compound	space group	system	functional	remark	result	expt.
IrNiGeSi	Pmm2	(110) slab, 4.5 Å film	DFT-LDA	-	density of states within about 0.2 eV of the Fermi energy 0.641 states/eV per atom	-
In2AlN3	-	(100) film, about 10 Å thick (on the ordered crystal's own axes)	DFT (PBE)	-	lattice parameter a 5.500 angstrom; lattice parameter b 5.924 angstrom; average nearest-neighbour interatomic distance 1.980 angstrom; vertical distance between the top and bottom atoms 8.352 angstrom	-
SrI$_2$ (strontium iodide)	Pnma	neutral vacant iodine site (3-fold site), 24-atom cell	DFT (PBE)	-	mean outward relaxation of the nearest neighbours around the defect -0.066 angstrom; max. displacement of host atoms 0.093 angstrom	-
Li-Ag-Cd compound LiAg$_2$Cd	Fm$\bar{3}$m	(110) slab, 9.1 Å film	DFT (PBEsol)	-	E$_{surf}$ 0.88 J/m^2	-
MoTe4Br	-	neutral Te vacancy (site 1 of 4) in a sheet, 36-atom cell	DFT (PBEsol)	-	electron affinity 4.29 eV	-
SnSi3C4	P3m1	As substituting for C (site 1 of 4), under -1.5% of biaxial strain in the (0001) plane (on the ordered crystal's own axes), 1 in 16	PET-OMAD-S (machine-learned potential)	-	energy of substitution 2.63 eV	-
Ga$_2$AlN$_3$ (gallium aluminum nitride)	P3m1	mercury substitutional on gallium (site 2 of 2), 1 in 8	DFT (PBEsol)	doubtful: it includes the strain energy of another functional's geometry	energy of substitution 4.92 eV	-
MgO (magnesium oxide)	-	(110) slab, 6.0 Å film	r2SCAN+D4	-	electron affinity 2.29 eV	MgO (Fm-3m): electron affinity = 1 eV
Pt-Ni-Al compound PtNiAl$_2$	P2$_1$	-	DFT (PBEsol)	-	minimum nearest-neighbour distance 2.445 angstrom	-
HfZr$_4$N$_5$ (hafnium zirconium nitride)	C2/m	carbon substitutional on nitrogen (site 1 of 3), 1 in 15	DFT (PBEsol)	-	energy of substitution 1.80 eV	-
PtNiSi$_2$ (platinum nickel silicide)	Pmc2$_1$	(010) slab, 11.6 Å film	r2SCAN+SOC	-	density of states within about 0.2 eV of the Fermi energy 0.462 states/eV per atom	-
VSnS$_4$ (vanadium tin sulfide)	C2/m	-	PBE+D3(BJ)	-	lattice parameter a 12.49 angstrom; lattice parameter b 3.449 angstrom; unit-cell edge length c 6.264 angstrom; mass per unit volume 4.226 g/cm3; average nearest-neighbour interatomic distance 2.407 angstrom; conventional-cell β 119.8 deg	-
Pt$_2$Si (platinum silicide)	I4/mmm	(100) slab, 3.9 Å film	DFT (PBEsol)	-	WF 5.46 eV	Pt2Si (I4/mmm): work function = 5.6 eV (approximate mid-value of reported values)
HfZrN$_2$Br$_2$	Pmm2	-	PBE+D3(BJ)	-	one-third of the trace of the high-frequency dielectric tensor 5.619; long-wavelength index of refraction (isotropic average) 2.370	-
HfTaS2Se2	-	sheet	DFT (PBE)	-	lattice parameter a 3.558 angstrom; lattice parameter b 6.182 angstrom; average nearest-neighbour interatomic distance 2.541 angstrom; vertical distance between the top and bottom atoms 3.321 angstrom; average distance from Se to its 3 nearest neighbors 2.644 angstrom	-
InGaNAs	P3m1	(11$\bar{2}$0) slab, 7.4 Å film	DFT (PBE)	-	average nearest-neighbour interatomic distance 2.171 angstrom; z$_{max}$ − z$_{min}$ of the slab's atomic positions 6.944 angstrom; minimum nearest-neighbour distance 1.924 angstrom	-
In2S3	R-3c	(0001) surface, 8.8 Å film	PBE+D3(BJ)	-	electron affinity 5.12 eV	-
Nb2OC	Imm2	neutral O vacancy, 36-atom cell, from the pure elements	DFT (PBEsol)	-	formation energy 5.48 eV	-
Hf$_2$Zr$_2$NbC$_3$N$_2$	Imm2	-	PET-MAD-S 1.6 (machine-learned potential)	-	Hill shear modulus 160.4 GPa; Young's modulus (Voigt–Reuss–Hill average) 390.3 GPa; highest zone-center phonon frequency of the computed cell 606.8 1/cm; ΔH$_{mix}$ relative to Hf$_4$NbC$_3$N$_2$ (Imm2) and Zr$_4$NbC$_3$N$_2$ (Imm2) -3.849 meV atom⁻¹; polycrystalline Poisson's ratio ν (Hill average) 0.216; polycrystalline longitudinal sound velocity 6.819 km/s	-
Ga-Al compound GaAl	C2/m	-	DFT (PBEsol)	-	minimum nearest-neighbour distance 2.832 angstrom	-
Ti$_2$VN$_3$ (titanium vanadium nitride)	I4/mmm	cobalt substitutional on vanadium, 1 in 5	PET-OMat-S (machine-learned potential)	-	energy of substitution 2.33 eV	-
HfTiO$_4$ (hafnium titanium oxide)	P2$_1$	(001) slab, 10.1 Å film	DFT (PBE)	-	electron affinity 1.79 eV	-
ZrTiN$_2$ (zirconium titanium nitride)	Pmmn	(010) slab, 8.8 Å film	r2SCAN meta-GGA	doubtful: it includes the strain energy of another functional's geometry	E$_{surf}$ 1.46 J/m^2	-
PtPdGeSi	Pmn2$_1$	neutral antisite platinum on the germanium sublattice, 32-atom cell	DFT (PBE)	-	density of states within about 0.4 eV of the Fermi energy 0.259 states/eV per atom	-
Ga$_4$Se$_3$S	P3m1	neutral antisite gallium on the selenium sublattice (site 1 of 3), 32-atom cell	PBE+D3(BJ)	-	mean outward relaxation of the nearest neighbours around the defect 0.026 angstrom; max. displacement of host atoms 0.106 angstrom	-
In$_3$GaN$_4$ (indium gallium nitride)	P3m1	neutral vacant nitrogen site (site 2 of 4), 32-atom cell	DFT (PBEsol)	-	mean outward relaxation of the nearest neighbours around the defect -0.076 angstrom; max. displacement of host atoms 0.088 angstrom	-
Hf-Pt-Bi compound HfPtBi	I4mm	-	r2SCAN meta-GGA	-	density of states within about 0.2 eV of the Fermi energy 0.427 states/eV per atom; ⟨v$_F$⟩ 6.823 10⁵ m/s	-
3R-MoSSe	R3m	freestanding sheet, 4 layers	PBE+D3(BJ)	doubtful	ionisation energy 5.74 eV	-
Co-Ga-Al compound Co$_2$GaAl$_2$	P3m1	-	DFT (PBEsol)	-	mean atomic volume 13.2 A^3/atom	-
ZnCdHfGeO6	R3	-	LDA+U	doubtful: it includes the strain energy of another functional's geometry	ΔH$_{mix}$ relative to Zn$_2$HfGeO$_6$ (R3) and Cd$_2$HfGeO$_6$ (R3) 21.57 meV atom⁻¹	-
rock-salt TiC	Fm$\bar{3}$m	-	GFN1-xTB (tight binding)	-	incompressibility 273 GPa	bulk modulus = 242 GPa (rock-salt)
rock-salt MgS	Fm$\bar{3}$m	(001) slab, 7.8 Å film	r2SCAN meta-GGA	doubtful: it includes the strain energy of another functional's geometry	E$_{surf}$ 0.50 J/m^2	-